Calculations on a Ga vacancy near the interface of HfO2 on GaAs(110) (1.1 Å into the GaAs from interface 2, the lower (110) face of GaAs against HfO2, at a site bonded to 3 As + 1 O) with HISS (remark: one site in one model; a metastable level in HSE06; includes a wider rearrangement of the stack; not converged with the cell's size; the same calculation in HSE06 missed its lab check) yield a (-2/-3) charge transition level above the VBM of GaAs of 0.50 eV.

With TASK, we obtain for a near-interface As vacancy at Al2O3 on As-terminated GaAs(001) (9.4 Å into the GaAs from interface 1, the upper As-terminated (001) face of GaAs against Al2O3, at a site bonded to 4 Ga) (remark: one site in one model; a metastable level in HSE06; the defect moves or rebonds away from this site; not converged with the cell's size; the same calculation in HSE06 missed its lab check) a (-1/-2) charge transition level above the VBM of GaAs of 1.48 eV and a (-2/-3) charge transition level above the VBM of GaAs of 0.56 eV.

Calculations on a single arsenic vacancy near the interface of fully strained Al0.25Ga0.75As on (001)-oriented GaAs (in GaAs, 9.2 Å from interface 1, bonded to 4 Ga atoms) with HISS (remark: one site in one model; a metastable level in HSE06; the same calculation in HSE06 missed its lab check) yield a (+3/+2) charge transition level above the VBM of GaAs of 0.27 eV, a (+2/+1) charge transition level above the VBM of GaAs of 0.07 eV, a (+1/0) charge transition level above the VBM of GaAs of 1.01 eV and a (0/-1) charge transition level above the VBM of GaAs of 0.92 eV.